| formula | symmetry | system | theory | remark | result | observed |
|---|---|---|---|---|---|---|
| ZnN6 | #5 | -2.4% (001) biaxial strain | r2SCAN+D3(BJ)-ATM | - | mean electronic dielectric constant ε∞ 3.002; zero-frequency electronic refractive index (directional average) 1.732 | - |
| ordered Cs1.5Rb0.5AgP | #6 | - | DFT (PBEsol) | doubtful | mean electronic dielectric constant ε∞ 7.076; zero-frequency electronic refractive index (directional average) 2.660 | - |
| KBiO2 | #15 | - | HLE16 | - | mean electronic dielectric constant ε∞ 3.369; zero-frequency electronic refractive index (directional average) 1.835 | - |
| AlGaSSe2 | #9 | - | DFT (PBEsol) | - | mean electronic dielectric constant ε∞ 5.354; zero-frequency electronic refractive index (directional average) 2.314 | - |
| Y2Au2SO3 | #6 | - | DFT (PBEsol) | - | mean electronic dielectric constant ε∞ 6.437; zero-frequency electronic refractive index (directional average) 2.537 | - |
| Al3InSnO8 | #8 | - | DFT (PBEsol) | - | mean electronic dielectric constant ε∞ 3.522; zero-frequency electronic refractive index (directional average) 1.877 | - |
| Li2ZnBr4 | #111 | - | SG4 | - | mean electronic dielectric constant ε∞ 3.081; zero-frequency electronic refractive index (directional average) 1.755; birefringence (ne − no) 0.008 | - |
| Rb2NaRhH6 | #164 | - | DFT (r2SCAN) | - | mean electronic dielectric constant ε∞ 2.721; zero-frequency electronic refractive index (directional average) 1.649; birefringence (ne − no) -0.034 | - |
| monoclinic Y2O3 | C2/m | - | r2SCAN+D3(BJ)-ATM | - | mean electronic dielectric constant ε∞ 4.034; zero-frequency electronic refractive index (directional average) 2.009 | refractive index = 1.97 (B, at 589 nm); Y2O3 (Ia-3): electronic permittivity = 3.7 (square of refractive index) |
| Ba2La2O2Se3 | #12 | - | r2SCAN+D3(BJ)-ATM | - | mean electronic dielectric constant ε∞ 4.976; zero-frequency electronic refractive index (directional average) 2.231 | - |
| BaSr2Cd2O5 | #12 | - | r2SCAN+D3(BJ)-ATM | - | mean electronic dielectric constant ε∞ 4.343; zero-frequency electronic refractive index (directional average) 2.084 | - |
| Sr2AuO2I | R-3m | - | DFT (r2SCAN) | - | mean electronic dielectric constant ε∞ 3.909; zero-frequency electronic refractive index (directional average) 1.977; birefringence (ne − no) 0.030 | - |
| ordered NaAl0.5Ga0.5Se2 | #121 | - | DFT (PBEsol) | - | mean electronic dielectric constant ε∞ 6.398; zero-frequency electronic refractive index (directional average) 2.529; birefringence (ne − no) 0.299 | - |
| CsMgTlF4 | I4mm | - | AK13 | - | mean electronic dielectric constant ε∞ 2.419; zero-frequency electronic refractive index (directional average) 1.555; birefringence (ne − no) -0.044 | - |
| MgB2SeS3 | #8 | - | DFT (r2SCAN) | - | mean electronic dielectric constant ε∞ 5.270; zero-frequency electronic refractive index (directional average) 2.296 | - |
| Ca2ScNbO6 | #225 | - | DFT (r2SCAN) | - | mean electronic dielectric constant ε∞ 4.513; zero-frequency electronic refractive index (directional average) 2.124; birefringence (ne − no) 0.000 | - |